band alignment (HSE06, as a correction to r²SCAN) run on W2O5I2 (C2/m), (001) surface, against: water finished: margin for making hydrogen at pH 7 by HSE06 = -1.08 eV, margin for making oxygen at pH 7 by HSE06 = 0.87 eV, limiting margin for splitting neutral water by HSE06 = -1.08 eV